DFT results

interstitial O at the coincidence interface of Si-terminated CoSi2(111) with Ta-terminated WC-type TaN(0001) (one solute atom per 0.86 nm², matched at 7:12 surface cells, rotated by 10.9°, TaN strained by -2.2% and -2.2%) was studied in r2SCAN (remark: not checked against measurements; an idealized interface, with no sites tried inside the TaN; the conductor would break within itself first), where its free-surface segregation energy (interstitial, bulk CoSi₂ reference, solute on the TaN fracture face, negative = binding) equals -4.60 eV.
interstitial O at the coincidence interface of Si-terminated CoSi2(111) with Si-terminated 3C-SiC(111) (one solute atom per 1.10 nm², matched at 9:13 surface cells, rotated by 13.9°, SiC strained by 1.5% and 1.5%) was studied in r2SCAN (remark: not checked against measurements; an idealized interface, with no sites tried inside the SiC; includes a transfer of charge that parted faces wouldn't have), where its free-surface segregation energy (interstitial, bulk CoSi₂ reference, solute on the SiC fracture face, negative = binding) equals -2.78 eV.
interstitial N at the coincidence interface of Si-terminated CoSi2(111) with two sheets of graphene (one solute atom per 1.10 nm², matched at 3:7 surface cells, rotated by 10.9°, graphene strained by 0.1% and 0.1%) was studied in r²SCAN+rVV10 (remark: not checked against measurements; an idealized interface, with no sites tried inside the graphene), where its free surface segregation energy, bulk CoSi₂ interstitial site → CoSi₂ fracture surface (negative when surface-bound) equals -1.15 eV.